First-principles data

Ni4TiGeO8 (F-43m, #216) | DFT-PBEsol (remark: not the ground state; without LO-TO splitting) | highest Γ-point phonon frequency 712 cm⁻¹
InPbSe2 (P4/mmm, #123), at the lattice parameters of InPbS2 | DFT-r2SCAN | electronic DOS in a window of about ±0.2 eV centered on the Fermi energy 0.280 states/eV per atom | mean magnitude of the group velocity on the Fermi surface 6.587 10⁵ m/s
ordered Hf0.75Zr0.25O2 (Cmmm, #65) | SevenNet-l3i5 (machine-learned potential) | formation energy -3.42 eV atom⁻¹
CoAs6Te2 (P-62m, #189) | DFT-r2SCAN | cell volume per atom 21.5 Å3/atom
Sn3STe2 (P3m1, #156), P3m1 site ordering, fraction of unlike pairs = 33% | PET-OMAD-S (machine-learned potential) | cell volume per atom 28.3 Å3/atom
BiSb3SeTe5 (Cm, #8), (001) biaxial strain, ε = -3% | r2SCAN+D3(BJ) | length of lattice vector a 7.164 Å | b 4.137 Å | lattice constant c 21.29 Å | theoretical density 6.841 g/cc | mean NN distance 2.993 Å | minimum first-shell distance around Te 2.961 Å
ordered Hg0.5Zn0.5Te (R3m, #160), (11-20) biaxial strain, ε = +2% | PBE+D3(BJ) | theoretical bandgap energy 0.00 eV
Sc2AlIn3N6 (C2/m) | DFT (LDA) | reciprocal of the direction-averaged inverse hole effective mass 0.476 m₀